[GW (G0W0@HSE06)] Pb2GeSe2Te in P3m1, no. 156, at the lattice parameters of Pb2SnSe2Te: computed band-gap energy = 1.2 eV
[HISS] double perovskite LiLa2NbO6, under biaxial strain of +0.5% in the (001) plane: computed band-gap energy = 5.8 eV
[r2SCAN] InVSe2 in P-6m2, +0.75% shear strain between [0001] and [1-100]: density of states N(E) averaged over approximately EF ± 0.2 eV = 0.553 states/eV per atom, mean carrier speed at the Fermi energy = 3.576 10⁵ m/s, strain-induced change in total energy = 0.050 meV atom⁻¹, shearing stress (τ) = 0.096 GPa
[PBEsol+DMFT] LaMgNi2Ga2 in P-3m1: largest long-lived d-shell local moment in the paramagnetic state = 0.051 μB, largest unscreened (instantaneous) d-shell local moment = 0.967 μB, quasiparticle mass renormalization = 1.147
[SCAN] ordered Ta0.5Nb0.5Ru in Imma, no. 74: density of states N(E) averaged over approximately EF ± 0.4 eV = 0.805 states/eV per atom
[PBEsol] Hg4OTe3 in P3m1, no. 156: wavenumber of the lowest-lying optical phonon at the Brillouin zone centre (negative if imaginary) = -127.0 cm-1
[HSE06] HgPb4S5 in R-3m, no. 166: volume per atom = 25 Å^3/atom
[HSE06] KOsF6 in R-3m, no. 166: ρ = 4.383 g/cc, ⟨dNN⟩ = 2.010 Å, unit-cell edge length a = 7.684 Å, lattice constant c = 7.631 Å
[PBEsol] PdIrGe in P6_3mc, no. 186: computed band-gap energy = 0.0 eV
[MACE-MPA-0 (machine-learned potential)] CsC2O2 in C2/m, no. 12, +1.2% strain applied along the [010] axis (remark: doubtful: it relaxed to a cell whose proportions differ from the given one's by over 8%): volume per atom = 20 Å^3/atom
[PBEsol] Sc2ZnIn in Fm-3m, no. 225: electron-phonon coupling strength λ = 0.190, electron mean free path λ (300 K) = 5.873 nm
[PBEsol] CsKSe in F-43m, no. 216 (remark: doubtful): directional harmonic mean hole mass ⟨1/mh*⟩⁻¹ = 2.079 m₀